DFT results

Q: What does PBEsol give for F diffusing along the Rh(111)/TiN(111) CSL interface (N termination) (near-coincidence 16:13 cell, rotated through 13.9°, TiN layer under -0.4% and -0.4% in-plane strain) (remark: the same calculation in r2SCAN missed its lab check; an idealized interface; metastable, as the host can rebuild around the defect; some host atoms leave their sites in the lowest form)?
A: The relative stability of the F interstitial (energy above the lowest-energy F state there) is 1.45 eV.